{"compound": "ZrTaSi2", "space_group": "Pmc21", "method": "PET-OMat-S (machine-learned potential)", "elastic-constant Debye temperature TD [K]": 452.3}
{"compound": "BaLaIn2", "space_group": "P4/mmm, tetragonal", "method": "PBEsol", "elastic-constant Debye temperature TD [K]": 176.5}
{"compound": "distrontium divanadate (Sr2V2O7)", "space_group": "C2/m, monoclinic", "method": "PBEsol", "elastic-constant Debye temperature TD [K]": 337.2}
{"compound": "KAgAlF6", "space_group": "C2, monoclinic", "method": "PBEsol", "elastic-constant Debye temperature TD [K]": 262.9}